Calculated properties

Cu at the (11-24)[1-100] symmetric tilt grain boundary in hcp Ru (substituting for Ru 1.2 Å from the boundary plane, one solute atom per 0.65 nm²) was studied in r2SCAN meta-GGA (remark: this method missed its lab check), where its segregation energy from a substitutional site in bulk Ru (negative if bound) equals -0.45 eV.